DFT results

r²SCAN run on wurtzite GaN alloyed with Ca and Ti at 4.17% and 4.17% of the cation sites, respectively, stress-free, one Ga₄₄Ca₂Ti₂N₄₈ SQS, most favourable unconstrained ferroelectric reversal path identified in a cell of 48 f.u. (remark: not checked against measurements) finished: barrier height for polarization switching = 101.9 meV per formula unit
r2SCAN+rVV10 run on wurtzite Al0.75Sc0.25N with Ca on 12.5% of the cation sites and compensating vacancies on 4.17% of the N sites, stress-free, one quasi-random Al30Sc12Ca6N46 cell, lowest unconstrained path found for polarization reversal in 48 formula units (remark: not checked against measurements) finished: barrier height for polarization switching = 59.2 meV per formula unit
LDA run on polar orthorhombic (Pca21) Hf₀.₅Zr₀.₅O₂ with Mg on 3.12% of the cation sites and compensating vacancies on 1.56% of the O sites, (111) film, ε_xx = ε_yy = -3%, single SQS cell (Zr₁₆Hf₁₅MgO₆₃), lowest unconstrained switching pathway found, 32 f.u. switched (remark: not checked against measurements; the path passes a structure below both polar states) finished: barrier height for polarization switching = 17.7 meV per formula unit
HSE06 on r2SCAN+rVV10 geometries run on B-doped wurtzite AlN with B on 2.08% of cation sites, stress-free, one Al₄₇BN₄₈ SQS, most favourable unconstrained ferroelectric reversal path identified in a cell of 48 f.u. (remark: not checked against measurements) finished: barrier height for polarization switching = 86.4 meV per formula unit
r²SCAN run on polar orthorhombic (Pca21) ZrO₂ with In on 3.12% of the cation sites and Nb on 3.12% of the cation sites, zero stress, one Zr₃₀InNbO₆₄ SQS supercell, coherent switching, oxygen moving across the cation planes, Pbcm pathway (remark: not checked against measurements) finished: barrier height for polarization switching = 140.9 meV per formula unit, energy of the switched state relative to the initial state, with the dopant sites unchanged = -0.1 meV per formula unit, half of the polarisation reversal 2P_s along the c-axis = 68.3 μC/cm²
HSE06 on r2SCAN+rVV10 geometries run on polar orthorhombic (Pca21) HfO₂ with Bi on 12.5% of the cation sites and compensating vacancies on 3.12% of the O sites, at zero stress, one Hf₂₈Bi₄O₆₂ SQS realization, spatially uniform switching, roles of polar and spacer layers exchanged (remark: not checked against measurements) finished: barrier height for polarization switching = 38.5 meV per formula unit
r2SCAN+rVV10 run on wurtzite Al0.67Sc0.33N with Ga on 8.33% of the cation sites, (0001) film at +1% biaxial strain, one quasi-random Al28Sc16Ga4N48 cell, lowest unconstrained path found for polarization reversal in 48 formula units (remark: not checked against measurements) finished: barrier height for polarization switching = 59.9 meV per formula unit
r2SCAN+rVV10 run on wurtzite Al0.75Sc0.25N with La on 8.33% of the cation sites, (0001) film at +3% biaxial strain, one quasi-random Al32Sc12La4N48 cell, lowest unconstrained path found for polarization reversal in 48 formula units (remark: not checked against measurements) finished: barrier height for polarization switching = 47.5 meV per formula unit
r2SCAN+rVV10 run on La-doped wurtzite AlN with La on 16.7% of cation sites, (0001) film, ε_xx = ε_yy = +3%, single SQS cell (Al₄₀La₈N₄₈), lowest unconstrained switching pathway found, 48 f.u. switched (remark: not checked against measurements) finished: barrier height for polarization switching = 36.4 meV per formula unit
GGA-PBEsol run on wurtzite AlN with Zn on 16.7% of the cation sites and Ti on 16.7% of the cation sites, stress-free, one quasi-random Al32Zn8Ti8N48 cell, uniform polarization reversal through the layered hexagonal structure (remark: not checked against measurements) finished: barrier height for polarization switching = 124.2 meV per formula unit, energy of the switched state relative to the initial state, with the dopant sites unchanged = -2.3 meV per formula unit, half of the polarisation reversal 2P_s along the c-axis = 128.0 μC/cm²
LDA run on wurtzite GaN alloyed with Mg and Hf at 8.33% and 8.33% of the cation sites, respectively, zero pressure, single Ga₄₀Mg₄Hf₄N₄₈ SQS realization, uniform (no nucleation or domain walls) switching through the layered hexagonal structure (remark: not checked against measurements) finished: barrier height for polarization switching = 333.3 meV per formula unit, energy of the switched state relative to the initial state, with the dopant sites unchanged = 3.3 meV per formula unit, half of the polarisation reversal 2P_s along the c-axis = 128.9 μC/cm²
GGA-PBEsol run on polar orthorhombic (Pca21) ZrO₂ with Ba on 3.12% of the cation sites and compensating vacancies on 1.56% of the O sites, (001) film, ε_xx = ε_yy = +3%, single SQS cell (Zr₃₁BaO₆₃), lowest unconstrained switching pathway found, 32 f.u. switched (remark: not checked against measurements) finished: barrier height for polarization switching = 34.0 meV per formula unit
HSE06 on r2SCAN+rVV10 geometries run on In-doped wurtzite Al₀.₈₃Sc₀.₁₇N with In on 12.5% of cation sites, zero pressure, single Al₃₄Sc₈In₆N₄₈ SQS realization, uniform (no nucleation or domain walls) switching through the layered hexagonal structure (remark: not checked against measurements) finished: barrier height for polarization switching = 195.2 meV per formula unit
GGA-PBEsol run on Be-doped wurtzite Zn₀.₆₇Mg₀.₃₃O with Be on 8.33% of cation sites, stress-free, one Zn₂₈Mg₁₆Be₄O₄₈ SQS, most favourable unconstrained ferroelectric reversal path identified in a cell of 48 f.u. (remark: not checked against measurements) finished: barrier height for polarization switching = 46.8 meV per formula unit
r²SCAN run on polar orthorhombic Hf₀.₅Zr₀.₅O₂ with Ce substituting for 6.25% of the cations, (111) film, -3% biaxial strain, Hf₁₅Zr₁₅Ce₂O₆₄ SQS cell, homogeneous polarization switching via Pbcm with O crossing the cation planes (remark: not checked against measurements) finished: barrier height for polarization switching = 131.2 meV per formula unit, energy of the switched state relative to the initial state, with the dopant sites unchanged = 9.6 meV per formula unit, half of the polarisation reversal 2P_s along the c-axis = 67.6 μC/cm²
r²SCAN run on wurtzite ZnO with Mg on 16.7% of the cation sites, (0001) film at -1% biaxial strain, one quasi-random Zn40Mg8O48 cell, uniform polarization reversal through the layered hexagonal structure (remark: not checked against measurements) finished: barrier height for polarization switching = 280.6 meV per formula unit, energy of the switched state relative to the initial state, with the dopant sites unchanged = -0.1 meV per formula unit